compound & symmetry & case & functional & result \\
\hline
LaYV2O6 & Pmn21 & +3% shear strain between [001] and [100] & SevenNet-0 (machine-learned potential) & strain energy per atom 1.597 meV atom⁻¹; τ$_{shear}$ 1.399 GPa \\
HfSnSi$_{2}$O$_{8}$ & I$\bar{4}$m2 & under uniaxial strain of -0.5% in the [001] direction & MACE-MPA-0 (machine-learned potential) & strain energy per atom 0.303 meV atom⁻¹; longitudinal stress in uniaxial tension (+) or compression (−) -1.770 GPa \\
Cd2SeTe & P3m1 & -1.5% biaxial strain in the (0001) plane & PET-OMat-S (machine-learned potential) & strain energy per atom 3.304 meV atom⁻¹; mean in-plane normal stress in the tension-positive convention -1.091 GPa \\
EuTiO3 & Pm-3m & +1.5% biaxial strain in the (001) plane & SevenNet-l3i5 (machine-learned potential) & strain energy per atom 5.609 meV atom⁻¹; mean in-plane normal stress in the tension-positive convention 4.785 GPa \\
zinc-blende CdSe & - & under uniaxial strain of -0.5% in the [110] direction & DFT-PBE & strain energy per atom 0.099 meV atom⁻¹; longitudinal stress in uniaxial tension (+) or compression (−) -0.208 GPa \\
AgBiI$_{4}$ & Imma & [100]–[001] shear strain: +1.5% & vdW-DF & strain energy per atom 0.164 meV atom⁻¹; τ$_{shear}$ 0.081 GPa \\
2H-SiC & - & (0001)-plane biaxial strain: +0.75% & PET-OMat-S (machine-learned potential) & strain energy per atom 2.115 meV atom⁻¹; mean in-plane normal stress in the tension-positive convention 4.235 GPa \\
CuGaSiO4 & Cc, No. 9 & (001) plane strained biaxially by +1% & DFT-r2SCAN & strain energy per atom 1.253 meV atom⁻¹; mean in-plane normal stress in the tension-positive convention 1.748 GPa \\